Compound & Symmetry & Functional & Net magnetic moment [μB/atom] \\
\hline
AgCo₂O₄ & Imma & r²SCAN+U & 0.1 \\
MgNi₅As₄ & I4₁md & r²SCAN+rVV10 & 0.0 \\
NiIr2O6 & P321 & r2SCAN meta-GGA & 0.2 \\
1T'''-molybdenum disulphide & P31m & r²SCAN+D4 & 0.0 \\